DFT results

Pb2ScBiO6 (space group R-3, no. 148), uniaxial strain ∥ [0001]: +1.5% by PBEsol (remark: doubtful) -> harmonic average of the effective mass of holes over crystal directions 1.574 m₀
AuSn4Sb (space group R-3m) by HLE17 -> density of electronic states g(E) within roughly 0.2 eV on either side of the Fermi level 0.434 states/eV per atom
In3AlP2Sb2 (space group Pm) by PET-MAD-S 1.6 (machine-learned potential) -> ΔEf -0.3 eV/atom
TiIrCoCu (space group F-43m, no. 216) by HSE06 -> calculated VBM–CBM gap 0.0 eV